DFT results

When the (011) surface of CsCuHfTe3 (Cmcm) is calculated with r2SCAN+rVV10, the surface energy is 0.40 J/m².

When CsCuSnS₃ (P222₁) is calculated with r2SCAN+rVV10, the density is 4.57 g/cm³, the energy above competing phases is 54 meV/atom and the cohesive energy is 3.67 eV/atom.